MgZnSi2N4 in I-4 | r2SCAN meta-GGA | calculated minimum direct energy gap 4.134 eV
Lu2B2O4SeS in Cm | SevenNet-0 (machine-learned potential) | lowest ω_opt(Γ) (< 0 if imaginary) 62.90 cm-1
ScTi2Al4 in I4/mmm | HSE06 hybrid DFT | N(E) within ~0.2 eV of E_F 0.601 states/eV per atom | G_Hill 75.92 GPa | modulus of elasticity (Hill average) 184.1 GPa | elastic stiffness constant C11 179.4 GPa | elastic stiffness constant C12 82.85 GPa | elastic stiffness constant C13 60.24 GPa
Pb₇S₂Se₂Te₃ in C2/m, monoclinic | PET-OMAD-S (machine-learned potential) (remark: without LO-TO splitting) | highest Γ-point phonon frequency 177 cm-1
AlNbO₄ in Pnc2, orthorhombic, +0.8% [100] uniaxial strain | HSE06 hybrid DFT | V/N 10 A^3/atom
BaAl2ZrO6 in P-3m1 | DFT (PBEsol) | elastic stiffness constant C13 135.6 GPa | elastic stiffness constant C33 326.9 GPa | elastic stiffness constant C44 82.73 GPa | Voigt-Reuss-Hill Poisson ratio ν_VRH 0.343 | polycrystalline longitudinal elastic wave velocity v_l 6.629 km/s | polycrystalline transverse sound velocity 3.243 km/s
B2PAs in I-42d, -3% uniaxial strain along [110] | GFN1-xTB (tight binding) | V/N 12 A^3/atom
TaNi₆Cd in P4/mmm, tetragonal | r2SCAN+rVV10 | N(E) within ~0.2 eV of E_F 0.824 states/eV per atom
CuO in P4₂/mmc, tetragonal, -1.2% [001] uniaxial strain | DFT (PBEsol) | room-temperature resistivity 33 micro-ohm cm
HfZrSnS₆ in Cm, monoclinic | HSE06+D3(BJ) | calculated minimum direct energy gap 1.884 eV
LaGa6Zn in P4/mmm | BEEF-vdW | enthalpy of formation -0.3 eV/atom
CdSe in Fm-3m, +2.4% biaxial strain in the (110) plane | HSE06 hybrid DFT | E(ε) − E(0) 9.490 meV atom⁻¹ | average in-plane stress (σ_xx + σ_yy)/2 (tensile > 0) 2.687 GPa
LiIrSe₂ in R3̄m, rhombohedral | DFT-LDA | V/N 18 A^3/atom
Ba₂RuInO₆ in Fm3̄m, cubic, +1.5% isotropic strain within the (111) plane | r2SCAN meta-GGA (remark: not the ground state) | net spin moment 0.3 μB/atom
Lu₂In₂S in R3̄m, rhombohedral | PBEsol+SOC | N(E) within ~0.2 eV of E_F 0.537 states/eV per atom
Ta4CN in I-4m2 | SevenNet-l3i5 (machine-learned potential) | V/N 14 A^3/atom
In₂As in P6₃/mmc, hexagonal | TM | V/N 23 A^3/atom
WNb₃C₄ in P6̄m2, hexagonal | DFT (PBEsol) | room-temperature resistivity 39 micro-ohm cm
Nb2Co in I4/mcm | HSE06 hybrid DFT (remark: without LO-TO splitting) | highest Γ-point phonon frequency 315 cm-1
Cd₅HgS₄Se₂ in C2, monoclinic | rVV10 | enthalpy of formation -0.5 eV/atom
Pb₄SnTe₅ in R3̄m, rhombohedral, -2% isotropic strain within the (0001) plane | r2SCAN meta-GGA | V/N 34 A^3/atom
PbSi₇C₂Ge₆ in Imm2, orthorhombic, +1.6% [001] uniaxial strain | WC | calculated electronic band gap 0.0 eV
ScTiFe₄ in F4̄3m, cubic | PET-OMat-S (machine-learned potential) | G_Hill 70.48 GPa | modulus of elasticity (Hill average) 179.4 GPa | elastic stiffness constant C11 208.7 GPa | elastic stiffness constant C12 93.08 GPa | elastic stiffness constant C44 80.45 GPa | Voigt-Reuss-Hill Poisson ratio ν_VRH 0.273
Mg₃Hg₃Se₂S₄ in Cm, monoclinic | HSE06 hybrid DFT (remark: without LO-TO splitting) | highest Γ-point phonon frequency 346 cm-1
BaNiSn₃ in I4mm, tetragonal, +2% isotropic strain within the (001) plane | SG4 | V/N 25 A^3/atom
Mg₂ZnO₃ in P2₁/m, monoclinic | DD-RSH-CAM | calculated minimum direct energy gap 6.867 eV
1T-TaTe₂ in P3̄m1, trigonal | r2SCAN+D3(BJ) | N(E) within ~0.2 eV of E_F 0.577 states/eV per atom | ⟨v_F⟩ 5.175 10⁵ m/s
CsK3AuCl3 in Pm-3m, +1.5% biaxial strain in the (111) plane | DFT (PBEsol) | V/N 36 A^3/atom
Y₄AgZn in P4/mmm, tetragonal | SCAN+rVV10 | N(E) within ~0.2 eV of E_F 1.351 states/eV per atom
SnBr₂ in C2/m, monoclinic, +0.75% [100] uniaxial strain | r2SCAN+rVV10 (remark: without LO-TO splitting) | highest Γ-point phonon frequency 165 cm-1
KTlBa₂Br₆ in R3, rhombohedral, fixed KTlPb₂Br₆ cell | DFT (PBEsol) (remark: without LO-TO splitting) | highest Γ-point phonon frequency 154 cm-1
Sc₃InN₄ in P4/mmm, tetragonal, uniaxial [001] strain of +1.5%, laterally clamped | MACE-MPA-0 (machine-learned potential) | E(ε) − E(0) 2.527 meV atom⁻¹ | uniaxial tensile stress (negative in compression) 4.377 GPa